Simulation summary

Measurements on TiO2 (rutile, P42/mnm) find a mean surface energy of 2.2 J/m² (surface enthalpy). Buckingham (force field) gives the (110) surface of rutile TiO2 (space group P42/mnm) (6.4 Å film) a γ$_{surf}$ of 1.7 J m-2.